Relaxed structures from a DFT study of RhCl3 adsorbed on Si-terminated MnP-type RhSi(011) (axes b < a < c) precovered with 20.2 Rh per nm²

They can include metastable forms and reference structures, such as a clean host or a free molecule. Learned potentials proposed many of the starting structures, and made any amorphous part.

A slab (Cl3Rh81Si48), relaxed in rev-vdW-DF2 with the first 48 atoms held:
132
Lattice="13.2151 0 0 -5.5688 11.9845 0 0 0 25" pbc="T T F"
Si 12.645 1.027 6
Si 5.431 1.414 6
Si 7.949 4.023 6
Si 0.735 4.41 6
Si 3.253 7.019 6
Si 9.255 7.406 6
Si -1.443 10.016 6
Si 4.559 10.403 6
Rh 10.353 0.718 6.726
Rh 1.421 2.201 6.726
Rh 5.657 3.714 6.726
Rh 9.94 5.197 6.726
Rh 0.961 6.71 6.726
Rh 5.244 8.194 6.726
Rh -3.735 9.707 6.726
Rh 0.548 11.19 6.726
Rh 3.475 0.243 6.992
Rh 7.711 1.756 6.992
Rh -1.221 3.239 6.992
Rh 3.015 4.752 6.992
Rh 7.298 6.235 6.992
Rh -1.681 7.748 6.992
Rh 2.602 9.231 6.992
Rh 6.838 10.744 6.992
Si 3.701 2.543 7.718
Si 9.702 2.93 7.718
Si -0.995 5.539 7.718
Si 5.006 5.926 7.718
Si 7.524 8.535 7.718
Si 0.31 8.922 7.718
Si 2.828 11.531 7.718
Si -4.386 11.918 7.718
Si 0.161 2.173 8.795
Si 6.162 2.559 8.795
Si 8.68 5.169 8.795
Si 1.466 5.556 8.795
Si 3.984 8.165 8.795
Si -3.23 8.552 8.795
Si -0.712 11.161 8.795
Si 5.289 11.548 8.795
Rh 6.848 0.35 9.521
Rh 11.084 1.863 9.521
Rh 2.152 3.346 9.521
Rh 6.388 4.859 9.521
Rh -2.544 6.343 9.521
Rh 1.692 7.856 9.521
Rh 5.975 9.339 9.521
Rh -3.004 10.852 9.521
Rh 4.23 1.411 9.771
Rh 8.45 2.934 9.772
Rh -0.466 4.405 9.769
Rh 3.752 5.923 9.767
Rh 8.052 7.4 9.771
Rh -0.939 8.922 9.772
Rh 3.356 10.393 9.771
Rh 7.575 11.914 9.774
Si 9.092 0.737 10.532
Si 1.964 1.068 10.535
Si 4.395 3.736 10.547
Si 10.49 4.067 10.54
Si -0.293 6.728 10.542
Si 5.788 7.058 10.542
Si 8.22 9.727 10.544
Si 1.097 10.054 10.55
Si 11.598 0.722 11.548
Si 5.598 0.33 11.571
Si 0.916 3.345 11.566
Si 6.888 3.725 11.579
Si 9.43 6.329 11.57
Si 2.21 6.73 11.562
Si 4.732 9.314 11.568
Si -2.482 9.709 11.567
Rh 3.31 0.05 12.264
Rh 7.604 1.526 12.275
Rh -1.383 3.067 12.283
Rh 2.937 4.543 12.303
Rh 7.138 6.043 12.283
Rh -1.777 7.511 12.281
Rh 2.446 9.063 12.3
Rh 6.76 10.511 12.32
Rh 9.127 4.05 12.442
Rh 8.78 8.485 12.44
Rh 4.059 11.467 12.434
Rh 0.62 1.032 12.459
Rh 4.944 2.491 12.454
Rh 0.236 5.491 12.455
Rh 4.452 7.008 12.467
Rh -0.243 10.041 12.464
Si 9.57 2.021 13.633
Si 2.916 1.992 13.682
Si -1.773 5.054 13.749
Si 0.152 8.012 13.742
Si 6.768 8.053 13.673
Si 2.05 11.081 13.744
Si 4.881 4.989 13.78
Si -4.53 11.007 13.791
Rh 11.457 0.798 13.909
Rh 1.041 3.267 13.945
Rh 2.09 6.792 13.935
Rh -2.596 9.781 13.948
Rh 5.654 0.29 13.988
Rh 6.828 3.737 14
Rh 9.486 6.268 13.982
Rh 4.824 9.216 13.957
Rh 7.821 1.534 15.119
Rh -1.319 3.142 15.112
Rh 7.117 6.208 15.09
Rh -1.728 7.633 15.146
Rh 2.476 9.166 15.113
Rh 6.732 10.637 15.14
Rh 3.267 0.189 15.165
Rh 0.517 0.924 15.201
Rh 4.705 2.403 15.189
Rh 9.189 3.757 15.198
Rh 2.957 4.659 15.184
Rh 0.127 5.328 15.233
Rh 4.348 6.858 15.246
Rh 8.563 8.414 15.214
Rh -0.351 9.847 15.234
Rh 3.949 11.328 15.215
Rh -2.325 5.377 16.14
Rh 0.731 7.619 16.121
Rh 5.406 4.642 16.156
Rh -4.088 10.681 16.22
Rh 1.458 11.341 16.155
Rh 10.295 1.522 16.294
Rh 2.317 2.447 16.263
Rh 6.12 8.35 16.256
Rh 7.056 11.977 17.358
Cl 0.955 1.679 17.976
Cl 6.191 9.878 17.983
Cl 10.775 1.178 18.493

A slab (Cl3Rh81Si48), relaxed in rev-vdW-DF2 with the first 48 atoms held:
132
Lattice="13.2151 0 0 -5.5688 11.9845 0 0 0 25" pbc="T T F"
Si 12.645 1.027 6
Si 5.431 1.414 6
Si 7.949 4.023 6
Si 0.735 4.41 6
Si 3.253 7.019 6
Si 9.255 7.406 6
Si -1.443 10.016 6
Si 4.559 10.403 6
Rh 10.353 0.718 6.726
Rh 1.421 2.201 6.726
Rh 5.657 3.714 6.726
Rh 9.94 5.197 6.726
Rh 0.961 6.71 6.726
Rh 5.244 8.194 6.726
Rh -3.735 9.707 6.726
Rh 0.548 11.19 6.726
Rh 3.475 0.243 6.992
Rh 7.711 1.756 6.992
Rh -1.221 3.239 6.992
Rh 3.015 4.752 6.992
Rh 7.298 6.235 6.992
Rh -1.681 7.748 6.992
Rh 2.602 9.231 6.992
Rh 6.838 10.744 6.992
Si 3.701 2.543 7.718
Si 9.702 2.93 7.718
Si -0.995 5.539 7.718
Si 5.006 5.926 7.718
Si 7.524 8.535 7.718
Si 0.31 8.922 7.718
Si 2.828 11.531 7.718
Si -4.386 11.918 7.718
Si 0.161 2.173 8.795
Si 6.162 2.559 8.795
Si 8.68 5.169 8.795
Si 1.466 5.556 8.795
Si 3.984 8.165 8.795
Si -3.23 8.552 8.795
Si -0.712 11.161 8.795
Si 5.289 11.548 8.795
Rh 6.848 0.35 9.521
Rh 11.084 1.863 9.521
Rh 2.152 3.346 9.521
Rh 6.388 4.859 9.521
Rh -2.544 6.343 9.521
Rh 1.692 7.856 9.521
Rh 5.975 9.339 9.521
Rh -3.004 10.852 9.521
Rh 4.221 1.411 9.773
Rh 8.449 2.933 9.758
Rh -0.464 4.403 9.769
Rh 3.758 5.924 9.776
Rh 8.045 7.396 9.779
Rh -0.941 8.923 9.77
Rh 3.351 10.392 9.77
Rh 7.576 11.915 9.763
Si 9.107 0.727 10.527
Si 1.962 1.067 10.541
Si 10.489 4.069 10.52
Si -0.296 6.731 10.541
Si 8.219 9.725 10.543
Si 1.096 10.058 10.546
Si 4.397 3.727 10.567
Si 5.792 7.058 10.568
Si 5.585 0.36 11.551
Si 11.6 0.722 11.571
Si 0.921 3.332 11.565
Si 6.884 3.724 11.562
Si 9.425 6.344 11.559
Si 2.215 6.729 11.562
Si 4.725 9.338 11.574
Si -2.491 9.723 11.558
Rh 7.603 1.525 12.216
Rh 3.31 0.082 12.294
Rh -1.403 3.061 12.285
Rh 2.917 4.543 12.301
Rh -1.771 7.531 12.285
Rh 2.443 9.058 12.297
Rh 6.732 10.515 12.279
Rh 9.124 4.042 12.416
Rh 0.243 5.488 12.443
Rh 7.134 6.054 12.361
Rh 0.617 1.036 12.452
Rh 4.923 2.522 12.528
Rh 4.451 7.035 12.484
Rh 8.741 8.485 12.458
Rh -0.249 10.027 12.455
Rh 4.05 11.511 12.486
Si 9.758 2.074 13.578
Si -1.72 5.067 13.749
Si -4.529 10.995 13.723
Si 2.948 2.041 13.791
Si 4.92 5.04 13.781
Si 0.148 8.004 13.75
Si 6.754 7.993 13.81
Si 2.056 10.989 13.783
Rh 5.706 0.275 13.917
Rh 9.537 6.255 13.936
Rh 2.081 6.761 13.948
Rh -2.592 9.775 13.928
Rh 11.535 0.716 13.992
Rh 0.989 3.236 13.954
Rh 6.822 3.755 13.956
Rh 4.827 9.259 13.973
Rh 7.925 1.425 14.871
Rh 3.378 0.136 15.121
Rh -1.363 3.136 15.127
Rh 3.017 4.572 15.105
Rh 0.561 0.818 15.23
Rh 9.152 3.832 15.156
Rh 0.134 5.308 15.235
Rh 7.263 6.098 15.224
Rh 4.291 6.856 15.244
Rh -1.734 7.664 15.189
Rh 8.671 8.354 15.212
Rh 2.476 9.167 15.177
Rh -0.316 9.857 15.22
Rh 6.851 10.547 15.172
Rh 3.975 11.315 15.299
Rh 4.87 2.301 15.379
Rh 2.328 2.354 16.147
Rh -2.33 5.398 16.134
Rh 0.72 7.594 16.128
Rh 6.137 8.321 16.178
Rh -3.925 10.596 16.151
Rh 1.451 11.376 16.23
Rh 10.211 1.575 16.258
Rh 5.324 4.664 16.316
Rh 7.266 2.997 16.697
Cl 5.78 1.188 17.442
Cl 6.522 6.353 17.578
Cl 9.084 2.441 18.122

A slab (Cl3Rh81Si48), relaxed in rev-vdW-DF2 with the first 48 atoms held:
132
Lattice="13.2151 0 0 -5.5688 11.9845 0 0 0 25" pbc="T T F"
Si 12.645 1.027 6
Si 5.431 1.414 6
Si 7.949 4.023 6
Si 0.735 4.41 6
Si 3.253 7.019 6
Si 9.255 7.406 6
Si -1.443 10.016 6
Si 4.559 10.403 6
Rh 10.353 0.718 6.726
Rh 1.421 2.201 6.726
Rh 5.657 3.714 6.726
Rh 9.94 5.197 6.726
Rh 0.961 6.71 6.726
Rh 5.244 8.194 6.726
Rh -3.735 9.707 6.726
Rh 0.548 11.19 6.726
Rh 3.475 0.243 6.992
Rh 7.711 1.756 6.992
Rh -1.221 3.239 6.992
Rh 3.015 4.752 6.992
Rh 7.298 6.235 6.992
Rh -1.681 7.748 6.992
Rh 2.602 9.231 6.992
Rh 6.838 10.744 6.992
Si 3.701 2.543 7.718
Si 9.702 2.93 7.718
Si -0.995 5.539 7.718
Si 5.006 5.926 7.718
Si 7.524 8.535 7.718
Si 0.31 8.922 7.718
Si 2.828 11.531 7.718
Si -4.386 11.918 7.718
Si 0.161 2.173 8.795
Si 6.162 2.559 8.795
Si 8.68 5.169 8.795
Si 1.466 5.556 8.795
Si 3.984 8.165 8.795
Si -3.23 8.552 8.795
Si -0.712 11.161 8.795
Si 5.289 11.548 8.795
Rh 6.848 0.35 9.521
Rh 11.084 1.863 9.521
Rh 2.152 3.346 9.521
Rh 6.388 4.859 9.521
Rh -2.544 6.343 9.521
Rh 1.692 7.856 9.521
Rh 5.975 9.339 9.521
Rh -3.004 10.852 9.521
Rh 4.22 1.399 9.757
Rh 8.449 2.931 9.753
Rh -0.462 4.411 9.777
Rh 3.757 5.925 9.784
Rh 8.044 7.396 9.786
Rh -0.946 8.916 9.755
Rh 3.354 10.403 9.753
Rh 7.581 11.921 9.778
Si 9.109 0.723 10.545
Si 1.97 1.066 10.538
Si 10.484 4.073 10.521
Si -0.286 6.733 10.535
Si 1.092 10.061 10.51
Si 4.395 3.709 10.571
Si 5.791 7.058 10.562
Si 8.221 9.718 10.556
Si 5.595 0.34 11.536
Si 11.6 0.733 11.579
Si 0.913 3.361 11.568
Si 6.878 3.737 11.58
Si 9.4 6.331 11.575
Si 2.22 6.748 11.594
Si 4.733 9.366 11.55
Si -2.5 9.7 11.555
Rh 7.607 1.556 12.233
Rh -1.804 7.506 12.246
Rh 2.452 9.115 12.234
Rh 3.31 0.048 12.287
Rh -1.392 3.095 12.273
Rh 2.935 4.538 12.303
Rh 6.757 10.529 12.293
Rh 9.106 4.045 12.417
Rh 7.112 6.05 12.352
Rh -0.252 10.02 12.42
Rh 0.639 1.042 12.474
Rh 4.936 2.476 12.505
Rh 0.278 5.553 12.469
Rh 4.441 7.022 12.475
Rh 8.746 8.478 12.489
Rh 4.047 11.53 12.538
Si 9.681 2.012 13.497
Si 4.909 4.948 13.685
Si 0.059 7.997 13.717
Si -4.427 11.041 13.71
Si 2.929 1.976 13.756
Si -1.742 5.038 13.772
Si 6.785 8.03 13.85
Rh 5.885 0.175 13.868
Rh 1.005 3.288 13.919
Rh 4.828 9.246 13.907
Rh -2.557 9.706 13.947
Rh 11.578 0.849 13.975
Rh 6.85 3.663 14.004
Rh 9.495 6.207 13.988
Rh 2.101 7.04 13.995
Si 2.127 10.689 14.013
Rh 7.965 1.457 15.047
Rh 2.796 4.806 15.039
Rh 6.837 10.582 14.989
Rh 9.232 3.727 15.12
Rh 3.582 0.064 15.167
Rh 0.755 0.947 15.23
Rh -1.241 3.176 15.194
Rh 0.131 5.394 15.239
Rh 7.074 6.073 15.166
Rh 4.467 6.778 15.222
Rh -1.709 7.581 15.188
Rh -0.286 9.827 15.229
Rh 8.662 8.258 15.301
Rh 4.09 11.373 15.277
Rh 2.801 9.028 15.603
Rh 5.449 1.717 15.775
Rh 5.126 4.263 15.941
Rh 2.99 2.48 15.999
Rh -3.891 10.6 16.057
Rh -2.35 5.338 16.188
Rh 0.745 7.634 16.198
Rh 1.451 11.404 16.229
Rh 10.283 1.647 16.314
Rh 6.199 8.403 16.262
Rh 5.846 10.889 17.327
Cl 0.316 0.023 17.517
Cl 4.256 9.195 17.571
Cl 10.232 0.743 18.43

A slab (Cl3Rh81Si48), relaxed in rev-vdW-DF2 with the first 48 atoms held:
132
Lattice="13.2151 0 0 -5.5688 11.9845 0 0 0 25" pbc="T T F"
Si 12.645 1.027 6
Si 5.431 1.414 6
Si 7.949 4.023 6
Si 0.735 4.41 6
Si 3.253 7.019 6
Si 9.255 7.406 6
Si -1.443 10.016 6
Si 4.559 10.403 6
Rh 10.353 0.718 6.726
Rh 1.421 2.201 6.726
Rh 5.657 3.714 6.726
Rh 9.94 5.197 6.726
Rh 0.961 6.71 6.726
Rh 5.244 8.194 6.726
Rh -3.735 9.707 6.726
Rh 0.548 11.19 6.726
Rh 3.475 0.243 6.992
Rh 7.711 1.756 6.992
Rh -1.221 3.239 6.992
Rh 3.015 4.752 6.992
Rh 7.298 6.235 6.992
Rh -1.681 7.748 6.992
Rh 2.602 9.231 6.992
Rh 6.838 10.744 6.992
Si 3.701 2.543 7.718
Si 9.702 2.93 7.718
Si -0.995 5.539 7.718
Si 5.006 5.926 7.718
Si 7.524 8.535 7.718
Si 0.31 8.922 7.718
Si 2.828 11.531 7.718
Si -4.386 11.918 7.718
Si 0.161 2.173 8.795
Si 6.162 2.559 8.795
Si 8.68 5.169 8.795
Si 1.466 5.556 8.795
Si 3.984 8.165 8.795
Si -3.23 8.552 8.795
Si -0.712 11.161 8.795
Si 5.289 11.548 8.795
Rh 6.848 0.35 9.521
Rh 11.084 1.863 9.521
Rh 2.152 3.346 9.521
Rh 6.388 4.859 9.521
Rh -2.544 6.343 9.521
Rh 1.692 7.856 9.521
Rh 5.975 9.339 9.521
Rh -3.004 10.852 9.521
Rh 4.218 1.403 9.781
Rh 8.45 2.932 9.766
Rh -0.467 4.402 9.769
Rh 3.755 5.921 9.769
Rh 8.044 7.407 9.778
Rh -0.943 8.928 9.758
Rh 3.359 10.393 9.765
Rh 7.582 11.918 9.78
Si 9.101 0.737 10.537
Si 10.491 4.068 10.535
Si -0.284 6.72 10.527
Si 5.784 7.057 10.549
Si 1.102 10.062 10.516
Si 1.972 1.06 10.585
Si 4.396 3.728 10.553
Si 8.219 9.721 10.57
Si 5.592 0.36 11.546
Si 11.604 0.734 11.562
Si 0.911 3.346 11.579
Si 6.893 3.733 11.561
Si 9.41 6.361 11.553
Si 2.216 6.709 11.572
Si 4.746 9.322 11.567
Si -2.512 9.725 11.564
Rh -1.787 7.53 12.217
Rh 7.637 1.554 12.271
Rh -1.383 3.066 12.283
Rh 2.922 4.527 12.298
Rh 7.135 6.067 12.296
Rh 2.42 9.047 12.282
Rh 6.746 10.537 12.313
Rh 3.297 0.073 12.409
Rh 9.14 4.056 12.434
Rh -0.274 10.038 12.399
Rh 4.064 11.466 12.436
Rh 0.619 1.05 12.496
Rh 4.92 2.497 12.481
Rh 0.224 5.513 12.488
Rh 4.451 7.03 12.473
Rh 8.747 8.52 12.534
Si 0.352 8.04 13.532
Si 9.579 2.055 13.707
Si 2.945 1.954 13.849
Si -1.778 4.977 13.783
Si 4.888 5.008 13.75
Si 6.759 8.009 13.786
Si -4.465 11.048 13.765
Si 2.13 11.018 13.775
Rh 5.79 0.269 13.884
Rh 11.45 0.771 13.947
Rh 6.821 3.754 13.94
Rh 9.542 6.279 13.921
Rh 1.023 3.273 13.968
Rh 2.135 6.701 13.991
Rh 4.812 9.24 13.96
Rh -2.562 9.737 13.972
Rh -1.458 7.425 14.885
Rh 7.755 1.586 15.13
Rh 7.231 6.114 15.129
Rh -0.167 9.791 15.116
Rh 6.838 10.574 15.113
Rh 4.887 2.333 15.219
Rh -1.323 3.169 15.192
Rh 9.11 3.837 15.216
Rh 3.034 4.534 15.172
Rh 2.467 9.12 15.168
Rh 0.398 0.893 15.277
Rh 0.148 5.33 15.285
Rh 4.338 6.812 15.273
Rh 3.935 11.313 15.266
Rh 3.703 0.005 15.361
Rh 8.677 8.31 15.36
Rh 2.364 2.203 16.115
Rh 5.476 4.619 16.136
Rh 6.14 8.335 16.122
Rh 10.18 1.593 16.16
Rh -2.366 5.396 16.23
Rh -3.983 10.741 16.153
Rh 0.838 7.547 16.272
Rh 1.501 11.377 16.258
Rh -2.1 9.059 16.679
Cl 5.023 0.108 17.354
Cl 9.633 7.245 17.419
Cl -0.306 8.379 18.125

A slab (Cl3Rh81Si48), relaxed in rev-vdW-DF2 with the first 48 atoms held:
132
Lattice="13.2151 0 0 -5.5688 11.9845 0 0 0 25" pbc="T T F"
Si 12.645 1.027 6
Si 5.431 1.414 6
Si 7.949 4.023 6
Si 0.735 4.41 6
Si 3.253 7.019 6
Si 9.255 7.406 6
Si -1.443 10.016 6
Si 4.559 10.403 6
Rh 10.353 0.718 6.726
Rh 1.421 2.201 6.726
Rh 5.657 3.714 6.726
Rh 9.94 5.197 6.726
Rh 0.961 6.71 6.726
Rh 5.244 8.194 6.726
Rh -3.735 9.707 6.726
Rh 0.548 11.19 6.726
Rh 3.475 0.243 6.992
Rh 7.711 1.756 6.992
Rh -1.221 3.239 6.992
Rh 3.015 4.752 6.992
Rh 7.298 6.235 6.992
Rh -1.681 7.748 6.992
Rh 2.602 9.231 6.992
Rh 6.838 10.744 6.992
Si 3.701 2.543 7.718
Si 9.702 2.93 7.718
Si -0.995 5.539 7.718
Si 5.006 5.926 7.718
Si 7.524 8.535 7.718
Si 0.31 8.922 7.718
Si 2.828 11.531 7.718
Si -4.386 11.918 7.718
Si 0.161 2.173 8.795
Si 6.162 2.559 8.795
Si 8.68 5.169 8.795
Si 1.466 5.556 8.795
Si 3.984 8.165 8.795
Si -3.23 8.552 8.795
Si -0.712 11.161 8.795
Si 5.289 11.548 8.795
Rh 6.848 0.35 9.521
Rh 11.084 1.863 9.521
Rh 2.152 3.346 9.521
Rh 6.388 4.859 9.521
Rh -2.544 6.343 9.521
Rh 1.692 7.856 9.521
Rh 5.975 9.339 9.521
Rh -3.004 10.852 9.521
Rh 4.229 1.406 9.771
Rh 8.45 2.92 9.779
Rh -0.468 4.405 9.765
Rh 3.754 5.925 9.77
Rh 8.05 7.397 9.767
Rh -0.94 8.922 9.765
Rh 3.355 10.396 9.774
Rh 7.575 11.919 9.77
Si 1.965 1.061 10.548
Si 4.396 3.732 10.539
Si 10.484 4.058 10.541
Si -0.294 6.732 10.536
Si 5.789 7.066 10.545
Si 8.218 9.73 10.533
Si 1.096 10.057 10.549
Si 9.086 0.734 10.569
Si 6.911 3.715 11.538
Si 5.612 0.334 11.569
Si 11.584 0.715 11.579
Si 0.899 3.313 11.559
Si 9.426 6.327 11.552
Si 2.203 6.725 11.565
Si 4.727 9.325 11.575
Si -2.478 9.728 11.555
Rh 3.319 0.075 12.292
Rh -1.378 3.033 12.268
Rh 2.905 4.515 12.279
Rh 7.134 6.072 12.305
Rh -1.757 7.536 12.28
Rh 2.443 9.052 12.293
Rh 6.739 10.505 12.29
Rh 7.63 1.53 12.371
Rh 4.927 2.49 12.445
Rh 0.246 5.478 12.437
Rh 8.769 8.492 12.427
Rh 0.61 1.02 12.46
Rh 9.153 4.007 12.485
Rh 4.437 7.026 12.455
Rh -0.243 10.015 12.466
Rh 4.075 11.484 12.476
Si 2.895 2.059 13.716
Si -1.776 5.011 13.658
Si 4.839 5.014 13.716
Si 6.788 8.068 13.735
Si 0.131 7.982 13.776
Si -4.542 10.999 13.756
Si 2.084 11.032 13.754
Rh 5.696 0.252 13.95
Si 9.487 2.01 13.854
Rh 6.778 3.812 13.884
Rh 9.563 6.283 13.9
Rh -2.595 9.784 13.927
Rh 11.456 0.791 13.996
Rh 0.93 3.252 13.962
Rh 2.098 6.774 13.956
Rh 4.825 9.215 13.987
Rh 3.354 0.176 15.12
Rh -1.439 3.205 15.128
Rh 2.963 4.588 15.104
Rh 7.225 6.109 15.07
Rh 2.491 9.135 15.134
Rh 0.5 0.841 15.243
Rh 4.765 2.351 15.223
Rh 9.061 4.017 15.221
Rh 0.042 5.382 15.167
Rh 4.38 6.803 15.223
Rh -1.763 7.65 15.213
Rh 8.657 8.361 15.194
Rh -0.34 9.848 15.228
Rh 6.806 10.576 15.165
Rh 7.521 1.764 15.274
Rh 3.965 11.283 15.269
Rh 2.288 2.366 16.123
Rh 0.715 7.626 16.144
Rh -3.955 10.63 16.139
Rh 1.486 11.355 16.112
Rh 10.019 1.636 16.157
Rh 5.444 4.554 16.158
Rh 6.177 8.3 16.199
Rh -2.26 5.435 16.326
Rh 7.629 4.872 17.375
Cl 7.944 2.473 17.519
Cl 6.996 7.037 17.994
Cl 9.877 5.179 18.325

A slab (Cl3Rh81Si48), relaxed in rev-vdW-DF2 with the first 48 atoms held:
132
Lattice="13.2151 0 0 -5.5688 11.9845 0 0 0 25" pbc="T T F"
Si 12.645 1.027 6
Si 5.431 1.414 6
Si 7.949 4.023 6
Si 0.735 4.41 6
Si 3.253 7.019 6
Si 9.255 7.406 6
Si -1.443 10.016 6
Si 4.559 10.403 6
Rh 10.353 0.718 6.726
Rh 1.421 2.201 6.726
Rh 5.657 3.714 6.726
Rh 9.94 5.197 6.726
Rh 0.961 6.71 6.726
Rh 5.244 8.194 6.726
Rh -3.735 9.707 6.726
Rh 0.548 11.19 6.726
Rh 3.475 0.243 6.992
Rh 7.711 1.756 6.992
Rh -1.221 3.239 6.992
Rh 3.015 4.752 6.992
Rh 7.298 6.235 6.992
Rh -1.681 7.748 6.992
Rh 2.602 9.231 6.992
Rh 6.838 10.744 6.992
Si 3.701 2.543 7.718
Si 9.702 2.93 7.718
Si -0.995 5.539 7.718
Si 5.006 5.926 7.718
Si 7.524 8.535 7.718
Si 0.31 8.922 7.718
Si 2.828 11.531 7.718
Si -4.386 11.918 7.718
Si 0.161 2.173 8.795
Si 6.162 2.559 8.795
Si 8.68 5.169 8.795
Si 1.466 5.556 8.795
Si 3.984 8.165 8.795
Si -3.23 8.552 8.795
Si -0.712 11.161 8.795
Si 5.289 11.548 8.795
Rh 6.848 0.35 9.521
Rh 11.084 1.863 9.521
Rh 2.152 3.346 9.521
Rh 6.388 4.859 9.521
Rh -2.544 6.343 9.521
Rh 1.692 7.856 9.521
Rh 5.975 9.339 9.521
Rh -3.004 10.852 9.521
Rh 4.223 1.414 9.776
Rh 8.449 2.933 9.764
Rh -0.462 4.403 9.769
Rh 3.761 5.924 9.784
Rh 8.041 7.394 9.782
Rh -0.944 8.921 9.761
Rh 3.355 10.396 9.764
Rh 7.58 11.915 9.767
Si 9.106 0.731 10.528
Si 1.966 1.065 10.546
Si 10.491 4.069 10.522
Si -0.298 6.734 10.535
Si 1.096 10.059 10.537
Si 4.395 3.726 10.582
Si 5.795 7.052 10.587
Si 8.217 9.72 10.552
Si 5.589 0.353 11.546
Si 11.618 0.735 11.567
Si 0.929 3.334 11.569
Si 6.886 3.731 11.562
Si 9.408 6.339 11.559
Si 2.222 6.734 11.557
Si 4.738 9.34 11.57
Si -2.501 9.719 11.554
Rh 7.614 1.532 12.248
Rh 3.318 0.075 12.3
Rh -1.391 3.067 12.286
Rh 2.928 4.55 12.326
Rh -1.791 7.521 12.268
Rh 2.458 9.078 12.269
Rh 6.742 10.531 12.289
Rh 9.126 4.035 12.42
Rh 0.247 5.49 12.429
Rh 7.131 6.066 12.407
Rh -0.261 10.006 12.435
Rh 0.639 1.04 12.468
Rh 4.93 2.507 12.538
Rh 4.453 7.037 12.507
Rh 8.732 8.488 12.479
Rh 4.069 11.523 12.48
Si 9.718 2.035 13.582
Si -1.73 5.083 13.728
Si -4.539 10.982 13.742
Si 2.969 2.04 13.795
Si 4.872 5.028 13.827
Si 0.08 8.006 13.758
Si 6.746 7.994 13.831
Si 2.084 10.966 13.773
Rh 5.738 0.223 13.892
Rh 6.815 3.753 13.946
Rh 9.522 6.248 13.943
Rh 2.045 6.849 13.919
Rh -2.59 9.77 13.926
Rh 11.555 0.751 13.985
Rh 0.986 3.236 13.959
Rh 4.828 9.29 13.956
Rh 7.888 1.459 14.944
Rh 3.401 0.12 15.121
Rh -1.367 3.163 15.115
Rh 9.173 3.822 15.132
Rh 2.85 4.723 15.128
Rh 0.611 0.835 15.24
Rh 0.109 5.339 15.219
Rh -1.751 7.673 15.22
Rh 2.484 9.18 15.205
Rh -0.303 9.855 15.228
Rh 6.832 10.607 15.2
Rh 7.24 6.057 15.261
Rh 4.246 6.915 15.27
Rh 8.663 8.318 15.252
Rh 3.968 11.346 15.284
Rh 4.987 2.189 15.381
Rh 2.447 2.412 16.099
Rh -2.352 5.407 16.146
Rh 0.723 7.603 16.147
Rh 6.145 8.351 16.133
Rh -3.918 10.582 16.133
Rh 10.241 1.577 16.245
Rh 5.152 4.621 16.22
Rh 1.462 11.386 16.252
Rh 7.294 3.138 16.741
Cl 5.863 1.205 17.486
Cl 6.933 5.486 17.586
Cl 9.15 2.387 18.117
